First-principles data

monoclinic Ca2DyTaO6 in P21/c | DFT (r2SCAN) | compression modulus: 155 GPa
cubic TlLa3O6(1 1 0) slab in Ia-3 | DFT (r2SCAN) | specific surface energy: 0.70 J/m^2
K3Na(SeO4)2 in C2/c | DFT (r2SCAN) | shear modulus: 21 GPa | elastic modulus: 52 GPa
tetragonal FeBeSi in I4mm | DFT (r2SCAN) | compression modulus: 217 GPa
Sc15Ru8Pt8Si in F-43m | DFT (r2SCAN) | density ρ: 9.64 g/cm³ | energy above the convex hull of competing phases: 54 meV/atom | cohesive energy: 6.02 eV/atom | total density of states (TDOS) at E_F: 0.30 per eV per atom
orthorhombic Ti2ZnN in Cmcm | DFT (r2SCAN) (remark: −2.21 eV on another face) | adsorption energy E_ads of F at the r2SCAN level: -1.67 eV
cubic Zr3Pt in Pm-3n | DFT (r2SCAN) | formation energy: -0.60 eV/atom
Cr2HfO8 in P-3m1 | DD-r2SCANH with spin-orbit coupling | theoretical band gap: 4.17 eV
tetragonal CsSrRu4As4(0 0 1) slab in P4/nmm | DFT (r2SCAN) | specific surface energy: 0.33 J/m^2
rhombohedral LuAuS2 in R-3m, phosphorus-for-sulfur substitution | r2SCAN, against HSE06's band edges | donor CTL below the CB minimum: 2.29 eV | acceptor charge transition level referenced to the VBM: 0.92 eV | min(E_T − E_V, E_C − E_T) for the deepest defect level: 0.92 eV | acceptor-related photoluminescence band maximum ħω_max: 1.40 eV | classical capture barrier: 1.23 eV
monoclinic Ge2S3 in P21/c | DFT (r2SCAN) | formation energy: -0.33 eV/atom
PbGe7O16 in P1, (100) surface | DFT (r2SCAN) | specific surface energy: 0.75 J/m^2
Cs2SnF4 in Fmm2 | DFT (r2SCAN) | density ρ: 4.34 g/cm³ | energy above the convex hull of competing phases: 55 meV/atom | cohesive energy: 3.88 eV/atom
AlZrTe in P4/nmm | r2SCAN+rVV10 | compression modulus: 90 GPa
triclinic NdAgCl4 in P-1 | r2SCAN+rVV10 | shear modulus: 9 GPa | elastic modulus: 24 GPa
Fe3Sn in R-3m, interstitial H | DFT (r2SCAN) (remark: in a cell of 12 atoms) | single-atom hydrogen binding energy in the host: -0.03 eV | lattice volume expansion due to a single hydrogen interstitial: 2.1 Å³
trigonal NbMoC(01-13) slab in P3m1 | DFT (r2SCAN) | specific surface energy: 2.82 J/m^2
In2Ti3N4 in P-3m1, neutral In vacancy | DFT (LDA) | change in net magnetic moment per vacancy: 0.00 Bohr magnetons
tetragonal Mn2Ti3SnO12 in P-421m | DFT (r2SCAN) | formation energy: -2.61 eV/atom
orthorhombic BaGe6N8 in Imm2 | DFT (r2SCAN) | shear modulus: 78 GPa | elastic modulus: 196 GPa
orthorhombic CsAlO(TeO3) in Pna21, (1 1 1) surface | DFT (r2SCAN) (remark: perhaps lowered by a distortion) | specific surface energy: 0.61 J/m^2
monoclinic Rh2IrS4(2 0 -1) slab in C2/m | the study of adsorption in HSE06+D4 (starting from r2SCAN+rVV10's structures) | HSE06+D4 adsorption energy of hydrogen: 0.07 eV | HSE06+D4 adsorption energy of sulfur: 0.59 eV | ΔE_H* − ΔE_S* at the HSE06-D4 level: -0.51 eV
MoO3 in P63/m | r2SCAN+U | shear modulus: 28 GPa | elastic modulus: 69 GPa
cubic KBaScMoO6 in F-43m | TASK | theoretical band gap: 2.43 eV